DFT results

1. cubic Y3InC [Pm-3m], relaxed using the r2SCAN functional: HSE06 (remark: its Fermi surface is small, so slight doping could change this greatly) G/A (ballistic) across (001) 0.0315 ×10¹⁵ S/m², G/A (ballistic) across (110) 0.0285 ×10¹⁵ S/m², G/A (ballistic) across (111) 0.0291 ×10¹⁵ S/m²
2. ZrHg3 [Pm-3m], r2SCAN structure: LAK (remark: the lattice has imaginary phonons at 295 K in one or more functionals) G/A (ballistic) across (001) 0.627 ×10¹⁵ S/m², G/A (ballistic) across (110) 0.671 ×10¹⁵ S/m², G/A (ballistic) across (111) 0.683 ×10¹⁵ S/m²